1. ScInS₂ (space group P6₃/mmc, #194), (112̄0) facet, d_slab = 9.2 Å: HSEsol calculated minimum direct band gap 1.852 eV